Calculated properties

1. Zn5S3Te2 (R3m): PBEsol shear modulus (Hill average) 28.78 GPa, Young's modulus (Hill average) 74.95 GPa, elastic constant C11 107.2 GPa, elastic constant C12 41.59 GPa, elastic constant C13 37.38 GPa
2. zinc blende magnesium sulfide: PET-OMAD-S (machine-learned potential) shear modulus (Hill average) 17.76 GPa, Young's modulus (Hill average) 48.15 GPa, energy relative to the P42/mnm structure -22.20 meV/atom, Poisson's ratio (Hill average) 0.356, longitudinal speed of sound in a polycrystal 6.185 km/s, transverse speed of sound in a polycrystal 2.925 km/s
3. BaMg2Sb2 (I4/mmm): r2SCAN shear modulus (Hill average) 16.87 GPa, Young's modulus (Hill average) 43.87 GPa, elastic constant C11 83.53 GPa, elastic constant C12 11.12 GPa, elastic constant C13 19.68 GPa
4. BaLaZnNbO6 (P1): r2SCAN shear modulus (Hill average) 60.07 GPa, Young's modulus (Hill average) 158.5 GPa, Poisson's ratio (Hill average) 0.319, longitudinal speed of sound in a polycrystal 5.835 km/s, transverse speed of sound in a polycrystal 3.006 km/s
5. GaAl3As2BiSb (Cm): PBEsol shear modulus (Hill average) 30.94 GPa, Young's modulus (Hill average) 78.61 GPa, highest zone-centre vibration of the computed cell 345.9 cm⁻¹, energy of mixing from GaAl3As2Sb2 and GaAl3As2Bi2 in the Cm structure 2.372 meV/atom, Poisson's ratio (Hill average) 0.270, longitudinal speed of sound in a polycrystal 4.450 km/s
6. K4SSe (P4/mmm): PBEsol shear modulus (Hill average) 9.37 GPa, Young's modulus (Hill average) 24.09 GPa, elastic constant C11 30.71 GPa, elastic constant C12 13.82 GPa, elastic constant C13 11.40 GPa
7. orthorhombic CaCl2 (Pnnm): PBEsol shear modulus (Hill average) 12.27 GPa, Young's modulus (Hill average) 30.62 GPa, Poisson's ratio (Hill average) 0.248, longitudinal speed of sound in a polycrystal 4.037 km/s, transverse speed of sound in a polycrystal 2.338 km/s
8. LaY2Fe3Si6 (C2/m): PET-OMat-S (machine-learned potential) shear modulus (Hill average) 55.49 GPa, Young's modulus (Hill average) 142.7 GPa, highest zone-centre vibration of the computed cell 378.1 cm⁻¹, energy of mixing from LaFeSi2 and YFeSi2 in the R-3m structure 13.24 meV/atom, Poisson's ratio (Hill average) 0.285, longitudinal speed of sound in a polycrystal 5.902 km/s